First-principles data

Si(110) with a single hydrogen atom chemisorbed on each first-layer silicon atom, etch step (*Si)(*SiH)2Si(OH) + H2O(g) + H2O(g) → (*Si)(*SiH)Si(OH)2 + *SiH2 + H2O(g) (H2O breaking the Si-Si chain bond, with a second H2O as the proton's relay), cell area 1.25 nm²
functional: transition-state theory on RPBE//r²SCAN+rVV10
remark: r2SCAN+rVV10 missed its lab check on barriers; a lower path may exist
log10(k/s⁻¹) for barrier crossing from the adsorbed state at 25 °C: -34.2
log10(k/s⁻¹) for barrier crossing from the adsorbed state at 250 °C: -14.9

OH-terminated α-cristobalite SiO2(101), 4.9 single SiOH/nm², reaction O-H* + SiH4 → O-SiH3* + H2 (first ligand exchange), 1.63 nm² supercell
functional: transition-state theory on ωB97M-V//r²SCAN+rVV10
remark: r2SCAN+rVV10 missed its lab check on barriers
log10(k/s⁻¹) from the adsorbed state at 300 °C: -3.7
log10(k/s⁻¹) from the adsorbed state at 400 °C: -1.5

otherwise H-covered Si(001)-2×1, reaction CH3* + H* → CH4(g) (recombinative desorption) at the two atoms of one dimer (Ge-CH3 and Ge-H), 2.36 nm² cell
functional: transition-state theory on ωB97M-V//r²SCAN+rVV10 with a CCSD(T) cluster correction
remark: r2SCAN+rVV10 missed its lab check on barriers
log k (base 10, s⁻¹), 400 °C: -6.6
log k (base 10, s⁻¹), 600 °C: -2.0
log k (base 10, s⁻¹), 800 °C: 1.0
log k (base 10, s⁻¹), 1000 °C: 2.9